Computed values

At the DFT (LDA) level, HgZn5S4Te2 (R3) shows a calculated widest gap in the density of states around EF of 0.484 eV and a calculated energy gap between occupied and unoccupied states of 0.484 eV. At the GW (G₀W₀@r²SCAN) level, a Zn-on-Hg substitution (site 1 of 3) in Cd5Hg3Se4Te4 (Pm) (on 1 of 6 sublattice sites) shows a calculated widest gap in the density of states around EF of 0.520 eV and a calculated energy gap between occupied and unoccupied states of 0.520 eV.